Simulation summary

* low-density amorphous InGaZnO4 (5.53 g/cm³), O atom (bonded to 2 In and 1 Zn; 2.79 Å from the defect) at interstitial H (charge -1; as H on metal; nearest metals Zn at 1.6 Å, Zn at 1.7 Å, Zn at 2.9 Å, Zn at 3.1 Å and In at 3.3 Å): r²SCAN (remark: such values missed their lab check; a learned potential made the glass; usually not the lowest form at this charge) quadrupole coupling C_Q of ¹⁷O 5.24 MHz, field-gradient asymmetry η 0.28